With r2SCAN+rVV10, we obtain for a Mo atom (in F5Mo; bonded to 5 F, and to O of the surface) of reacted MoF6 (split into F5Mo (on O and W) and F (on W)) on p(2×1)-O/W(110) (0.5 ML, threefold hollow) (at a coverage of 0.88/nm²) (remark: other products may be lower) a shortest bond length Mo-F of 1.82 Å, a longest bond length Mo-F of 2.04 Å, a bond length Mo-O (to the surface) of 1.92 Å and a height above the adsorbate-free surface's top heavy atom of 2.0 Å.